Formula  Case  Method  Remark  Result
gas-phase dissociative electron attachment e⁻ + Si(nBu)F2 → SiF2 + nBu⁻  -  B2GP-PLYP-D3(BJ)//ωB97X-D3(BJ)  not checked against measurements  thermochemical threshold energy at 0 K 1.78 eV
fourth transition state in the aqueous cleavage of the Si-N bond of Si(NH2)3-NHSi(CH3)3 (a cluster model of SiCN) by water (helped by H3PO4)  3 further explicit waters, etchant at 1 mol/L, associative path; at this point: Si-O forms  ωB97M-V/SMD//B3LYP-D4  -  Si-N Wiberg bond order (bond to the leaving group) 0.82; intrinsic atomic orbital charge on the central Si 1.75 e; intrinsic atomic orbital charge on the leaving N -1.18 e; Si-O Wiberg bond order (forming bond) 0.09
decomposition of adsorbed MoO(NH2)Cl4 to adsorbed MoOCl4 and NH2 over the Mo/N-terminated (001) surface of β-Mo2N  -  r2SCAN+rVV10//rev-vdW-DF2  this method puts whole depositions too far uphill; may include the slab's own magnetism  reaction energy (each species adsorbed separately) -1.58 eV
tetragonal (P42/nmc) Hf0.5Zr0.5O2 with Sr on 3.12% of the cation sites and compensating vacancies on 1.56% of the O sites  clamped to the polar phase's (001) plane at -2% biaxial strain, in its own lowest orientation, one quasi-random Zr16Hf15SrO63 cell  r2SCAN+rVV10  not checked against measurements  shortest edge of the pseudocubic cell 4.945 Å; middle edge of the pseudocubic cell 5.156 Å; longest edge of the pseudocubic cell 5.214 Å
adsorbate-free Mo(110)  surface Mo atom (bonded to H and 10 Mo, and to S of the adsorbate; 0.1 Å above the adsorbate-free surface's top heavy atom) beside reacted PhSH (split into C6H5S (on Mo) and H (on Mo)), surface coverage 0.89 nm⁻²  r2SCAN on r2SCAN+rVV10 geometries  other products may be lower  Bader charge of Mo (ground state) 0.27 e; Bader charge of Mo (with the core hole, counting its charge) -0.17 e
adsorbate-free Ir(111)  B atom (in BH; bonded to H, and to 3 Ir of the surface) of reacted BH3 (split into BH (on Ir) and 2 × H (on Ir)), surface coverage 0.98 nm⁻²  r2SCAN ΔSCF on r2SCAN+rVV10 geometries  its lab check passed, but had no case like this; other products may be lower  core-level B 1s binding energy (from the Fermi level, calibrated to one measured line) 188.43 eV
Zr atom adsorbed on free-standing defective graphene with a tetravacancy, one C and its first-neighbour shell being absent  -  HSE06+rVV10 on r2SCAN+rVV10 geometries  the same calculation in r2SCAN+rVV10 missed its lab check  binding energy (at its deepest site, against the free atom, positive if bound) 7.35 eV; energy relative to the free atom (at the transition state for passing through) -7.05 eV; energy relative to an adatom on the pristine sheet (at its deepest site) -5.34 eV; energy relative to an adatom on the pristine sheet (at the transition state for passing through) -5.04 eV
third transition state in the aqueous cleavage of the Si-O bond of Si(OSiH3)2(OH)-OH (a cluster model of SiO2) by HF with H3O⁺  3 further explicit waters, etchant at 1 mol/L, its parts already together, associative path; at this point: H transfer  ωB97M-V/SMD//B3LYP-D4  -  Si-O Wiberg bond order (bond to the leaving group) 0.62; intrinsic atomic orbital charge on the central Si 1.94 e; intrinsic atomic orbital charge on the leaving O -0.79 e